First-principles data

DFT (r2SCAN) gives monoclinic Zn3Si8N10 in P21/m, No. 11 a bulk modulus of 78 GPa.
DFT (r2SCAN) gives hexagonal Ta4GeC3 in P63/mmc, No. 194 a bulk modulus of 264 GPa.
DFT (r2SCAN) gives Ba9Ni4Sn5O27 in Cm a theoretical band gap of 2.0 eV.
HSEsol predicts that InAl3N4 in Pmn21 has a formation energy of -1.2 eV/atom.
r2SCANh predicts that cubic HgK2Se in Fm-3m, No. 225 has a theoretical least direct gap of 2.66 eV, a theoretical band gap with spin-orbit coupling of 2.41 eV, a density of 4.74 g/cm³ and an energy above competing phases of 50 meV/atom.
DFT (r2SCAN) predicts that the (100) surface of LiScHf4Zr15O39 in P1 has a surface energy of 1.3 J/m2.
DFT (r2SCAN) gives Li3Zn4NbS8 in P-4 a density of 3.20 g/cm³, an energy above competing phases of 60 meV/atom and a cohesive energy of 3.65 eV/atom.
r2SCAN+rVV10 predicts that cubic CuLi2F4 in Fd-3m, No. 227 has a formation energy of -2.5 eV/atom.
hybrid DFT (HSE06) predicts that rhombohedral GeSbTe3 in R-3, No. 148 has a theoretical least direct gap of 0.54 eV and a theoretical band gap with spin-orbit coupling of 0.34 eV.
DFT (r2SCAN) gives triclinic GaMnO3 in P-1, No. 2 a volume of 11 Å³/atom.
DFT (r2SCAN) predicts that Co2NbAl in I4/mmm has a volume of 13 Å³/atom.
DFT (r2SCAN) predicts that a (100) slab of tetragonal CaCdBeSeO4F4 in I-4m2, No. 119 has an ionization potential of 8.4 eV.
DFT (r2SCAN) gives tetragonal Sc11Zn2CaS10 in P4/nmm, No. 129 a shear modulus of 58 GPa and a Young's modulus of 144 GPa.
r2SCAN+rVV10 gives orthorhombic LaI2Br in Cmcm, No. 63 a shear modulus of 7 GPa and a Young's modulus of 17 GPa.
r2SCAN+U+rVV10 predicts that monoclinic Ti4F15 in P21, No. 4 (remark: the magnetic order is undecided) has a magnetic moment of 0.1 μB/atom.
r2SCAN+U gives orthorhombic AlCuBO4 in Pnma, No. 62 a formation energy of -2.4 eV/atom.